DFT results

crystal & functional & remark & log10 k (through-sheet barrier-crossing rate k in s⁻¹ per opening, from gas at 1 bar, 25 °C) & log10 k (through-sheet barrier-crossing rate k in s⁻¹ per opening, from gas at 1 bar, 400 °C) \\
\hline
free-standing porous graphene (ten atoms of two edge-sharing hexagons removed, all 8 rim atoms singly H-terminated) with one HCl molecule on it & transition-state theory on rev-vdW-DF2 on r2SCAN+rVV10 geometries & not checked against measurements; rough, by a factor of ten or more; no tunnelling & 2.8 & 4.5 \\